First-principles data

Crystal; Symmetry; System; Theory; Remark; Result
bare Si0.5Ge0.5(100) in the p(2×2) buckled-dimer reconstruction; -; "surface Si atom (bonded to 3 Ge, and to O of the adsorbate; 0.5 Å below the adsorbate-free surface's top heavy atom) beside intact adsorbed hexafluoroacetylacetone (enol), coverage 0.82 × 10¹⁴ cm⁻²"; PBEsol ΔSCF on r2SCAN+rVV10 geometries; "its lab check passed, but had no case like this; one random arrangement of the alloy"; "Si 2p3/2 binding energy (referenced to the vacuum level of the adsorbate-free surface, calibrated to one measured line) 105.01 eV; Si 2p3/2 BE shift from the substrate signal 0.72 eV"
F-terminated β-Ga2O3(010) (11.6 F/nm²); -; reaction Ga* + THF(g) → Ga(THF)* at a top Ga atom (originally bonded to 3 F and 2 O), 1.37 nm² slab cell; r2SCAN+rVV10; "not checked against measurements; the surface is metastable, as it has a lower form"; energy change on ligand uptake -1.88 eV
RuH2(PF3)2* → RuH(PF3)2* + H* on Ru(0001); -; -; harmonic transition-state theory on rev-vdW-DF2; "this method missed its lab check on barriers; a ligand is bound by another atom than usual"; "decadic logarithm of the forward rate coefficient in s⁻¹ at 200 °C 12.0; decadic logarithm of the forward rate coefficient in s⁻¹ at 300 °C 12.2; decadic logarithm of the forward rate coefficient in s⁻¹ at 400 °C 12.4"
β-Si3N4(0001) with 6.0 NH2 and 6.0 NH per nm²; -; "surface N atom (bonded to H and Si, and to Ge of the adsorbate; accepting an H bond from N; 0.1 Å below the adsorbate-free surface's top heavy atom) beside intact adsorbed GeCl4, coverage 0.67 per nm²"; r2SCAN on r2SCAN+rVV10 geometries; a bond of the surface opens; "net Bader charge of the nitrogen atom in the ground state -1.71 e; atoms-in-molecules (AIM) charge on N with the core vacancy present and its charge counted -1.45 e"
wz-GaN:Sr,Ti with 4.17% Sr and 4.17% Ti as percentages of all cation sites; -; relaxed lattice parameters and positions (zero stress), one Ga44Sr2Ti2N48 SQS, no configurational averaging; r²SCAN; not checked against measurements; "unit-cell dimension a 3.222 Å; c-axis lattice parameter 5.221 Å"
the gas-phase ion-pair formation e⁻ + MgBr → Mg⁺ + Br⁻ + e⁻; -; -; PBE0-D3(BJ)//ωB97X-D3(BJ); not checked against measurements; minimum energy thermochemically required for the reaction at 0 K 7.04 eV
adsorbed O atom on C-precovered Mo(110), C precoverage 7.1 × 10¹⁴ cm⁻²; -; slab cell with a surface area of 1.12 nm²; rev-vdW-DF2; "this method missed its lab check on clean surfaces; the surface itself rearranges; the layer rearranges into a lower form than its reference; the layer has a lower arrangement that the search missed; the search may have missed a lower arrangement of the layer; may include a further rebuilding of the surface"; "formation energy with H2O(g) and H2(g) as reference states -1.94 eV; E_ads − E_ads(clean surface), positive if weaker -0.11 eV"
atomic H adsorbed on Ir(111) precovered with 3.1 acac per nm²; -; 1.61 nm² cell, acac: acetylacetonate; r2SCAN+rVV10//rev-vdW-DF2; "the same calculation in rev-vdW-DF2 missed its lab check on clean surfaces; the layer rearranges into a lower form than its reference; the search may have missed a lower arrangement of the layer"; H2(g)-referenced formation energy -0.45 eV
diplatinum silicide; I4/mmm; decohesion between adjacent (101) planes, cut between atomic planes 1.64 Å apart, with Pt outermost on both sides; r²SCAN; -; "rigid-body separation energy E_sep at a crack opening of 0.15 Å 0.133 J/m2; rigid-body separation energy E_sep at a crack opening of 0.3 Å 0.430 J/m2; rigid-body separation energy E_sep at a crack opening of 0.45 Å 0.789 J/m2; rigid-body separation energy E_sep at a crack opening of 0.6 Å 1.153 J/m2; rigid-body separation energy E_sep at a crack opening of 0.8 Å 1.598 J/m2; rigid-body separation energy E_sep at a crack opening of 1.05 Å 2.064 J/m2"
chlorinated monoclinic HfO2(-111) slab with a terminal Cl density of 2.3 nm⁻² and a bridging Cl density of 6.9 nm⁻²; -; reaction Cl* + MoOCl4 → MoOCl5* (bound by one of its O in the place of that Cl), in-plane cell area 1.31 nm²; rev-vdW-DF2//r2SCAN+rVV10; "not checked against measurements; includes the strain of a crowded layer"; final-state energy with products adsorbed, relative to reactants at infinite separation -0.01 eV
non-crystalline In–Ga–Zn oxide with [In]:[Ga]:[Zn] = 1:3:2; -; O atom (bonded to 3 In and 1 Zn at 2.03 to 2.26 Å), no defects, quench #2; HSE06 on r2SCAN geometries; "such values missed their lab check; a learned potential made the glass"; ¹⁷O quadrupole coupling C_Q (eQV_zz/h) -2.12 MHz
H:Si(001)-2×1; -; "band of the twist of SiH2 bonded to two Si (2 modes per cell) at the reacting site before the step H* + H* → H2(g) (with one atom from each of two neighbouring top atoms that aren't dimerised (SiH-H and SiH-H); each site atom also has an outer H), 2.4 nm² per periodic cell"; rev-vdW-DF2; -; intensity-weighted centroid of the harmonic frequencies 581 1/cm
two-atom system of uncharged In and Os in free space; -; lowest-lying state found, central collision (b = 0), energy in the centre-of-mass frame; scalar-relativistic Hartree-Fock; not checked against measurements; "turning-point distance for a collision energy of 300 eV 0.991 Å; turning-point distance for a collision energy of 1000 eV 0.745 Å; turning-point distance for a collision energy of 3000 eV 0.549 Å"
NH3* + F* -> NH2* + HF* step on the Si-terminated C54-TiSi2(111) slab; -; -; rev-vdW-DF2; -; "length of the breaking N-H bond in the transition state 1.46 Å; TS H···F distance (bond formation) 1.06 Å; ν_imag of the transition state (magnitude, slab frozen) 78 1/cm; net QTAIM charge on the adsorbate in the transition state -0.80 e; zero-point energy contribution to the forward activation barrier -0.10 eV"
gas-phase dissociative ionization e⁻ + AlMe(OMe) → Al(OMe)⁺ + CH3 + 2 e⁻; -; -; CCSD(T)//ωB97X-D3(BJ); not checked against measurements; minimum energy thermochemically required for the reaction at 0 K 10.07 eV
Ru-for-W substitution in amorphous WN; -; sample mean, one value per site; r²SCAN; a learned potential made the glass; "QTAIM charge of Ru 0.54 e; volume enclosed by the zero-flux surfaces around Ru 14.3 Å³; local moment on the Ru atom 0.0 μB; NN distance around Ru 2.03 Å"
pristine Rh(111); -; Ge atom (bonded to 3 Rh of the surface) of reacted GeCl4 (split into Ge (on Rh) and 4 × Cl (on Rh)), coverage 1.01 × 10¹⁴ cm⁻²; r2SCAN+rVV10; other products may be lower; "min. Ge-Rh bond length (to surface) 2.36 Å; maximum Ge–Rh bond distance to the substrate 2.46 Å; height above the topmost non-hydrogen atom of the adsorbate-free surface 1.9 Å"
one O2 molecule on free-standing pristine monolayer 1H-MoS2; -; at the bottom of the physisorption potential well; r2SCAN+rVV10; -; calculated HOMO–LUMO gap at the Γ point in a periodic sheet of 81 atoms 1.78 eV
H_i in amorphous InGaZnO4; -; sample average; r²SCAN; "a learned potential made the glass; not checked against measurements; the RPA puts such levels lower in energy; some of its traps are shallow in r2SCAN, and may ionise in a larger cell"; trap depth below EC of the (+1/-1) level, with the energetically preferred site taken for each charge -0.76 eV
germanium; -; H interstitial migration, path: the lowest for long-range travel, charge -1; r²SCAN; this method missed its lab check; "energy barrier to migration with the cell volume changed hydrostatically by -1.5% 0.569 eV; energy barrier to migration with the cell volume changed hydrostatically by +1.5% 0.564 eV; lowest migration barrier over all orientations under -2% biaxial strain in the (001) plane 0.545 eV; lowest migration barrier over all orientations under +2% biaxial strain in the (001) plane 0.515 eV; lowest migration barrier over all orientations with uniaxial stress along [110] giving -1% strain 0.550 eV; lowest migration barrier over all orientations with uniaxial stress along [110] giving +1% strain 0.540 eV"
conversion of adsorbed CH3CN and adsorbed oxygen into adsorbed CH2CN and adsorbed OH on Cu(111); -; -; harmonic transition-state theory on rev-vdW-DF2; this method missed its lab check on barriers; log10(k_rev/s⁻¹) at 300 °C, per site at unit coverages 10.8
gas-phase dissociative ionization e⁻ + Si(tBu)F3 → SiF3 + tBu⁺ + 2 e⁻; -; -; ωB97M-V//ωB97X-D3(BJ); not checked against measurements; minimum energy thermochemically required for the reaction at 0 K 10.60 eV
bcc elemental iron; -; vacancy (V_Fe), most stable configuration on the diffusion path; RPBE; this method missed its lab check; principal value of the isotropic elastic dipole tensor, P (positive = expansive) -1.7 eV
gaseous NbF2Cl; -; name: chlorodifluoroniobium; PBE0-D3(BJ)//ωB97X-D3(BJ); not checked against measurements; "vertical ionization energy 8.66 eV; AIE 8.34 eV; vertical EA 1.01 eV"
gaseous MoH4; -; name: molybdenum tetrahydride; ωB97M-V//ωB97X-D3(BJ); -; "Mo 4d weight in the hole orbital created by vertical ionization 99 %; root-mean-square (RMS) radius of the orbital from which the electron is removed in vertical ionization 1.1 Å"
substitutional Pt at the Ni site 3.8 Å below the Si-terminated NiSi2(111) surface; -; -; RPBE on rescaled rev-vdW-DF2 geometries; the same calculation in rev-vdW-DF2 missed its lab check on pure metals; ΔE for host + Pt(s) → host with Pt replacing one Ni + Ni(s, ferromagnetic) -0.13 eV
amorphous SiO2 with one OH group to six Si (modelled as Si36O75H6); -; reaction Si-OH + H2O → Si-OH + H2O of one molecule with one Si-OH bond, at one 1.61 Å bond picked for a low transition state, with the attacked Si bonded to 4 O, and the leaving O to 1 H and 1 Si at an angle of 120° to the bond, in the product; r2SCAN+rVV10; the glass is a bond-switching model; Si–O distance (attacked atom to the molecule's O) 1.61 Å
supported Pt_2 cluster on bare c-TaN(100) with a distorted substrate; -; -; GGA-PBEsol; "a soft, vacancy-free slab, unlike the real crystal; the same calculation in r2SCAN+rVV10 missed its lab check; reactions weren't searched for, so a lower one may exist"; energy of the surface-bond-breaking configuration relative to the lowest-energy intact configuration -0.21 eV
non-crystalline In–Ga–Zn oxide with [In]:[Ga]:[Zn] = 1:1:4; -; "H atom (neighbours Zn at 1.67 Å (which has 3 O), Zn at 1.74 Å (4 O); nearest O at 2.59 and 2.69 Å) at interstitial H (charge -1; as H on metal; nearest metals Zn at 1.7 Å, Zn at 1.7 Å, In at 2.8 Å, Ga at 3.0 Å and Zn at 3.4 Å)"; LAK on r2SCAN geometries; "such values missed their lab check, which had only other elements; a learned potential made the glass; usually not the lowest form at this charge"; "²H quadrupolar coupling constant (C_Q) 0.052 MHz; ηQ 0.40"
amorphous Al2O3 with 7.2 OH per nm²; -; "surface O atom (bonded to H and Al, and to Zn of the adsorbate; 0.2 Å below the adsorbate-free surface's top heavy atom) beside reacted ZnEt2 (split into C2H5Zn (on O) and C2H5 (on Al)), coverage 0.45 per nm²"; HSE06 ΔSCF on r2SCAN+rVV10 geometries; "its lab check passed, but had no case like this; one small patch, and a learned potential made the glass; the surface is metastable, as it has a lower form; other products may be lower"; "O 1s binding energy (referenced to the vacuum level of the adsorbate-free surface, calibrated to one measured line) 537.18 eV; O 1s BE shift from the substrate signal 1.19 eV"
polar orthorhombic (Pca21) HfO2 with Ce on 12.5% of the cation sites; -; (001)-oriented film, ε = 0% (biaxial), one Hf28Ce4O64 special quasirandom structure, monodomain, x1 along the long cell axis, x3 along P referenced to fluorite; GGA-PBEsol; not checked against measurements; "piezoelectric stress coefficient e33 -1.45 C/m²; piezoelectric stress coefficient e31 -1.40 C/m²; piezoelectric stress coefficient e32 -1.30 C/m²; piezoelectric stress coefficient e15 -0.15 C/m²; piezoelectric stress coefficient e24 0.68 C/m²"
third intermediate in the aqueous cleavage of the Si-N bond of Si(NH2)2F-NHSiH3 (a cluster model of silicon nitride) by HF2⁻; -; "6 further explicit waters, etchant at 1 mol/L, associative path; at this point: adduct"; B3LYP-D4/C-PCM; -; internuclear distance of the scissile Si–N bond to the leaving group 1.868 Å